First-principles data

1. Be3Ti2N4 (P-6m2): r²SCAN+rVV10, for the best-conducting or the mean polarisation photon energy at which the interband ε_2 reaches 1 for the best-conducting or the mean polarization 0.76 eV, lowest plasmon energy (best-conducting or mean polarization) 0.72 eV